First-principles data

Q: What does vdW-DF-C09 give for a neutral missing In atom (v(In)) in CaIn₂Bi (space group No. 123) (calculated in a cell of 32 atoms)?
A: The density of states N(E) averaged over approximately E_F ± 0.4 eV is 0.453 states/eV per atom.

Task: estimate the GAM result for Ni₃Sn₂Sb₂(010) (space group No. 8) (10.1 Å slab) (remark: doubtful: it includes the strain energy of another functional's geometry).
Answer: surface formation energy 0.7 J/m^2

Task: estimate the DFT-HSE06 result for neutral antisite Te on the Y sublattice (Te(Y)) (next to 4 Bi and 2 Te) in Y₅Bi₄Te (space group No. 87) (calculated in a cell of 30 atoms) (remark: doubtful).
Answer: density of states N(E) averaged over approximately E_F ± 0.4 eV 0.199 states/eV per atom

Q: What does AM05 give for Co3Pd (space group Pm-3m)?
A: The calculated E_gap is 0.0 eV.

Task: estimate the DFT-r2SCAN result for the (10-10) surface of Ba2Cu6P3 (space group P-62m) (6.7 Å film).
Answer: electron work function 2.4 eV

Q: What does r2SCAN+D3(BJ)-ATM give for a neutral missing vanadium atom (Va(V)) (next to 6 C) in Ti₃V₃C₅N (space group No. 123) (calculated in a cell of 48 atoms) (remark: doubtful)?
A: The density of states N(E) averaged over approximately E_F ± 0.4 eV is 0.385 states/eV per atom, the spin polarization ratio near the Fermi energy is 12.44 %, the total magnetic moment per cell is 2.166 μB and the maximum local spin moment is 1.002 μB.

Q: What does SCAN+rVV10 give for IrPt2B2 (space group C2/m) (remark: doubtful: it includes the strain energy of another functional's geometry)?
A: The E_f is -0.2 eV atom⁻¹.

Q: What does DFT-HSE06 give for PtAg₃Zn₄(110) (space group No. 123) (6.1 Å slab) (remark: doubtful)?
A: The density of states N(E) averaged over approximately E_F ± 0.2 eV is 0.363 states/eV per atom.